[r²SCAN molecular dynamics] bare hexagonal La2O3(0001), recoil ejection of O from the surface, 10.56 eV O recoil perpendicular to and away from the surface, outermost site, 3 O–La surface bonds, cell area 1.20 nm², 0 K, one run: magnetisation integrated within the O's atomic spheres at t = 4.83 fs = 0.00 μ_B, magnetisation integrated within the O's atomic spheres at t = 9.97 fs = 0.00 μ_B, magnetisation integrated within the O's atomic spheres at t = 14.81 fs = 0.00 μ_B, magnetisation integrated within the O's atomic spheres at t = 21.71 fs = 0.63 μ_B, magnetisation integrated within the O's atomic spheres at t = 30.02 fs = 0.86 μ_B, magnetisation integrated within the O's atomic spheres at t = 37.79 fs = 0.92 μ_B